Simulation summary

| Crystal | Symmetry | Case | Method | Remark | Result |
|---|---|---|---|---|---|
| NiPt5P | P4/mmm, tetragonal | Fe dopant on a Ni site, on 1 of 4 sublattice sites | PET-OMat-S (machine-learned potential) | - | energy of substitution -0.72 eV |
| Cd2MgSe3 | C2/m, monoclinic | (100) facet, 11.8 Å thick film | r2SCAN meta-GGA | - | γ_surf 0.64 J/m2 |
| AlFeMn | P4/nmm, tetragonal | (110) facet, 7.9 Å thick film | PBEsol+DMFT | - | largest screened d-shell local moment in the paramagnetic phase 1.720 μB; maximum instantaneous local moment of a d shell 2.298 μB |
| NiV | P4/nmm, tetragonal | neutral Ni vacancy, nickel-rich, 32 atoms/cell | BLYP | doubtful: it includes the strain energy of another functional's geometry | ΔEf 1.12 eV |
| Pd5V4 | I4/mmm, tetragonal | (001) facet, 7.4 Å thick film | MEAM (force field) | - | γ_surf 2.32 J/m2 |
| Zr8N2O | C2/m, monoclinic | neutral Zr vacancy (12-fold site), supercell of 33 atoms | r²SCAN+SOC | - | electronic density of states near the Fermi level (within about 0.4 eV) 0.616 states/eV per atom |
| In3Ga3AlSb7 | Cm | neutral In interstitial, 42-atom cell, from the pure elements | vdW-DF3-opt2 | doubtful: it includes the strain energy of another functional's geometry | ΔEf 1.39 eV |
| In6As5Sb | P-1, triclinic | Se dopant on an As site (site 2 of 3), on 1 of 10 sublattice sites | r²SCAN+D3(BJ) | - | electronic density of states near the Fermi level (within about 0.4 eV) 0.397 states/eV per atom |
| IrBa | P6_3/mmc, hexagonal | - | r2SCAN meta-GGA | - | unit-cell parameter a 4.390 Å; lattice parameter c 18.11 Å |
| La3NOS2 | C2/m, monoclinic | - | HISS+SOC | - | theoretical minimum vertical band gap 3.360 eV |
| NbScMg2O6 | R3, rhombohedral | Hf dopant on a Nb site, on 1 of 4 sublattice sites | vdW-DF-C09 | doubtful: it includes the strain energy of another functional's geometry | energy of substitution 0.44 eV |
| Co2TbB2 | I4/mmm, tetragonal | - | PBEsol+DMFT | not the ground state | largest screened d-shell local moment in the paramagnetic phase 0.041 μB; maximum instantaneous local moment of a d shell 1.413 μB; quasiparticle mass enhancement factor m*/mb 1.145 |
| Al3B2As5 | Cm, monoclinic | neutral B vacancy, supercell of 30 atoms | vdW-DF-cx | - | theoretical widest DOS gap near the Fermi level EF 0.590 eV; theoretical highest occupied to lowest unoccupied eigenvalue gap 0.000 eV |
| Cr3KS5 | C2/m, monoclinic | neutral S vacancy (site 4 of 5), supercell of 36 atoms | HSE06 hybrid DFT | not the ground state | theoretical highest occupied to lowest unoccupied eigenvalue gap 0.492 eV; M_tot per cell 38 μB; maximum site-projected spin moment 3.468 μB |
| Ga5AlSr | P4mm, tetragonal | - | r²SCAN-L | - | theoretical energy gap 0.00 eV |
| Mg2Pd3Sb | - | (11-20) film, about 9 Å thick (on the ordered crystal's own axes), with Cd for the outermost Mg | vdW-DF2 | - | work function Φ 4.70 eV |
| Fe10O11 | P-1, triclinic | Os dopant on a Fe site (site 3 of 5), on 1 of 20 sublattice sites | SOGGA11 | not the ground state; doubtful: it includes the strain energy of another functional's geometry | energy of substitution 2.53 eV |
| In3Ir2Ti3 | P-62m, hexagonal | (10-10) facet, 6.3 Å thick film | DFT (PBEsol) | - | γ_surf 2.06 J/m2 |
| Cu2BaP4 | Fddd, orthorhombic | (010) facet, 7.5 Å thick film | r2SCAN meta-GGA | - | work function Φ 3.48 eV |
| Sn4Cu4Pd3Ni5 | Pmmm, orthorhombic | - | DFT (PBEsol) | - | B0 168 GPa |
| ZnMgSe2 | I-42d, tetragonal | Sb dopant on a Mg site, on 1 of 8 sublattice sites | DD-RSH-CAM | - | theoretical widest DOS gap near the Fermi level EF 1.082 eV; theoretical highest occupied to lowest unoccupied eigenvalue gap 0.000 eV |
| NaLa2RuO6 | P21/c | Li substituting for Na, 1 in 4 | r²SCAN+D3(BJ)-ATM | not the ground state | M_tot per cell 12 μB; maximum site-projected spin moment 1.754 μB |
| AgAu8Pd2 | C2/m, monoclinic | (001) facet, 12.3 Å thick film | r2SCAN meta-GGA | - | work function Φ 4.90 eV |
| InAgGeO4 | I-4, tetragonal | - | SevenNet-l3i5 (machine-learned potential) | - | volume per atom 17.1 Å3/atom |